Task: estimate the PBEsol result for LiAgTa2O6 (R32) ((0001) in-plane biaxial strain of -1.5%).
Answer: strain energy per atom 4.472 meV per atom and mean in-plane stress (negative in compression) -4.013 GPa

Q: What does PET-OMAD-S (machine-learned potential) give for aluminum orthophosphate (P63mc) ((0001) in-plane biaxial strain of +1.2%)?
A: The strain energy per atom is 3.244 meV per atom and the mean in-plane stress (negative in compression) is 2.439 GPa.

Task: estimate the PET-OMat-S (machine-learned potential) result for TiNb2CN2 (I4mm) (strained +4.5% in shear between [001] and [100]).
Answer: strain energy per atom 7.644 meV per atom and τ_shear 5.053 GPa

Task: estimate the r²SCAN result for HfTi3O8 (P2) (+3% biaxial strain parallel to (001), zero out-of-plane strain) (remark: doubtful).
Answer: strain energy per atom 26.55 meV per atom